First-principles data

compound	space group	system	functional	electronic density of states near the Fermi level (within about 0.4 eV) [states/eV per atom]
In6N2P3Sb	No. 6	+1% (010) biaxial strain, out-of-plane dimension fixed	HSE06	0.068